DFT results

amorphous indium zinc oxide (2:1 In:Zn) with one O replaced by F / HSE06 (remark: a learned potential made the glass; not checked against measurements; the sites that gave a value needn't be typical; some of the neutral vacancies are shallow in r2SCAN, and may ionise in a larger cell) / standard deviation over sites of the Fermi level, counted upwards from the conduction band minimum, at which the ion takes two electrons and parts into a neutral O vacancy and a distant ion (charge +1): 0.27 eV